Calculated properties

Q: What does LDA give for a Pt atom occupying an Au lattice site (Pt_Au) (site 4 of 5) in MgAu14Al (P4/mmm) (1 in 28)?
A: The DOS within ~0.4 eV of E_F is 0.323 states/eV per atom.

Q: What does r²SCAN give for a neutral Ca vacancy in Ca2Au8Sn (P-1) (33-atom cell)?
A: The DOS within ~0.4 eV of E_F is 0.316 states/eV per atom.

Q: What does HISS give for a neutral Zn monovacancy (V_Zn) in TiNbZn4 (F-43m) (24-atom cell)?
A: The DOS within ~0.4 eV of E_F is 0.618 states/eV per atom.

Q: What does HSE06 give for SrCaIr2Si2 (P4mm)?
A: The DOS within ~0.4 eV of E_F is 0.384 states/eV per atom.